Simulation summary

r2SCAN+rVV10 run on tetragonal CsClF (No. 139) finished: V/N = 28 A^3/atom
r2SCAN+rVV10 run on rhombohedral Ba3B2Se6 (No. 167) finished: calculated Kane energy at the minimum direct band gap = 0.00 eV
r2SCAN+D4 run on monoclinic HfNbS6 (No. 6) finished: theoretical density = 4.82 g/cc
DFT (r2SCAN) run on chalcopyrite silver indium sulfide finished: total magnetic moment per atom = 0.0 μB/atom
DFT (r2SCAN) run on orthorhombic Li2MgCl4 (No. 74) finished: highest Γ-point phonon frequency without LO–TO splitting = 389 cm-1, position of the strongest IR band = 263 cm-1, strength of the most intense infrared absorption line normalised to the summed strength of all lines = 18 %, band strength A of the most intense infrared absorption = 363 km/mol per formula unit, volume-normalized sum of all IR mode intensities = 14.04 km/mol per Å³
r2SCAN, for one domain at 0 K run on TaO(PO4) (Imm2) finished: absolute c-axis piezoelectric strain coefficient d_33 = 32.2 pC/N
DFT (r2SCAN) run on tetragonal Co3Cu2Be2Al2 (No. 107) finished: V/N = 10 A^3/atom
DFT (r2SCAN) run on vanadium aluminum carbide MAX phase finished: lowest principal value of ρ_e-ph at 300 K from the r2SCAN functional = 13.72 μΩ-cm, r2SCAN electrical resistivity anisotropy ratio (max/min) = 4.52, electron-phonon resistivity at 77 K in the Ziman approximation = 1.08 μΩ-cm, phonon-limited temperature coefficient of resistivity α (r2SCAN, 300 K) = 0.458 % per K, Drude mean free time of electrons at 300 K from the r2SCAN functional = 15.6 fs, r2SCAN plasma frequency = 4.11 eV
DFT (r2SCAN) run on hexagonal Na3Hg5Sb (No. 193) finished: formation enthalpy = -0.2 eV per atom
DFT (PBEsol) run on rhombohedral TiBH (No. 166) finished: 300 K nanowire resistivity for a square cross section 8 nm on a side = 28.4 μΩ-cm
DFT (PBE) run on orthorhombic KZnAl3Ge (No. 63), wavelength: 633, thickness: 10 finished: chroma = 6, fraction of incident solar radiation absorbed by a flat surface = 32 %, light transmittance τ_v of a layer of thickness 10 nm under daylight illumination = 8 %, width of the photon-energy range with indefinite permittivity = 0.13 eV, difference in %R between polarizations (λ = 633 nm) = 2 points
DFT (r2SCAN) run on cubic CuAuS (No. 227) finished: theoretical density = 7.17 g/cc, E_hull (compound itself excluded from the hull) = 122 meV/atom, cohesive energy E_c = 3.49 eV per atom